At the SevenNet-0 (machine-learned potential) level, the (100) face of ordered Hf$_{0.75}$Zr$_{0.25}$N (Imm2, orthorhombic) (6.3 Å slab) shows a surface energy γ of 2.07 J m-2. At the DFT-r2SCAN level, the (100) surface of ThOs2Si2 (I4/mmm) (8.4 Å film) shows a surface energy γ of 2.38 J m-2. At the RPBE level, the (110) face of zinc-blende ZnS (F$\bar{4}$3m, cubic) (5.8 Å slab) (remark: doubtful: it includes the strain energy of another functional's geometry) shows a surface energy γ of 0.43 J m-2. According to r2SCAN+rVV10, the (001) face of AuCd-type MoPt (19.7 Å slab) (remark: doubtful: it includes the strain energy of another functional's geometry) has a surface energy γ of 2.68 J m-2. At the DFT-PBEsol level, the (010) surface of HfSiO4 (Cmmm) (9.8 Å film) (remark: doubtful: it includes the strain energy of another functional's geometry) shows a surface energy γ of 1.62 J m-2. According to DFT-PBEsol, the (11$\bar{2}$0) face of CaAl$_2$Si$_2$ (P$\bar{3}$m1, trigonal) (6.2 Å slab) has a surface energy γ of 1.06 J m-2. According to PET-MAD-S 1.6+D3(BJ) (machine-learned potential), the (010) face of Cd$_2$HgSTe$_2$ (Imm2, orthorhombic) (8.9 Å slab) has a surface energy γ of 0.35 J m-2. At the DFT-PBE level, the (100) face of rutile-type SiO$_2$ (6.4 Å slab) shows a surface energy γ of 0.98 J m-2. In the lab, SiO2 (phase not stated) shows a mean surface energy of 0.287 J/m² (surface free energy in vacuo). At the DFT-PBEsol level, the (100) face of AgAl$_5$ (C2/m, monoclinic) (7.0 Å slab) shows a surface energy γ of 0.95 J m-2. According to PET-OMAD-S (machine-learned potential), the (010) surface of TiTaSi4 (Amm2) (7.1 Å film) has a surface energy γ of 2.01 J m-2. According to revPBE, the (010) surface of YCoC2 (Amm2) (6.8 Å film) (remark: doubtful: it includes the strain energy of another functional's geometry) has a surface energy γ of 2.18 J m-2. According to PET-MAD-S 1.6 (machine-learned potential), the (010) face of Sn$_2$Si$_2$Ge$_3$C (Cm, monoclinic) (7.8 Å slab) has a surface energy γ of 0.58 J m-2. According to DFT (LDA), the (001) face of Co$_4$Cu (Immm, orthorhombic) (18.2 Å slab) has a surface energy γ of 3.20 J m-2. According to DFT (LDA), the (001) face of MgO (12.5 Å slab) has a surface energy γ of 1.17 J m-2. As measured, it has a surface energy of 1.2 J/m² ((001) face, extrapolated to 0 K). According to DFT-PBE, the (100) face of CaAg (Cmcm, orthorhombic) (8.2 Å slab) has a surface energy γ of 0.65 J m-2. According to DFT-PBEsol, the (0001) face of InGaO$_3$ (R$\bar{3}$, rhombohedral) (14.1 Å slab) has a surface energy γ of 1.19 J m-2.